Simulation summary

Na₄Rh₂As₄H (space group P4/mnc) by r²SCAN+rVV10 => formation energy -0.48 eV/atom
Cu₁₆B₁₆OSe₃₁ (space group P2) by r²SCANh => magnetic moment 0.00 μB/atom
Cd4(OH)BrCl4F2 (space group R-3m) by HSE06+D3 => theoretical least direct gap 2.11 eV, density 4.79 g/cm³
HgScIO₆ (space group P312) by r²SCAN+rVV10 => magnetic moment 0.00 μB/atom
La₂AlMoO₆ (space group P2₁/c) by r²SCAN+U => shear modulus 82 GPa, Young's modulus 214 GPa
Pb2Zr4N3 (space group R-3m) by r²SCANh => volume 17.7 Å³/atom
ScAl3F12 (space group R-3c) by DFT-r2SCAN => bulk modulus 32 GPa
Pd2AlGe (space group P21/m) by DFT-r2SCAN => density 8.24 g/cm³, cohesive energy 4.50 eV/atom, states at Fermi level 0.28 per eV per atom
V₂Ga₅(100) slab (space group P4/mbm) by r²SCAN+rVV10 => surface energy 1.71 J/m2
ZrIr(11-1) slab (space group P2₁/m) by DFT-r2SCAN => surface energy 1.83 J/m2
Ra₂₄Ba₄In₂₄OSe₁₉ (space group Cm) by r²SCAN+rVV10 => density 6.59 g/cm³, cohesive energy 3.79 eV/atom, states at Fermi level 0.105 per eV per atom
ordered ZnSnSb₀.₅As₁.₅ (space group C2) by r²SCAN+rVV10 => density 5.61 g/cm³, energy above competing phases 14 meV/atom, cohesive energy 2.96 eV/atom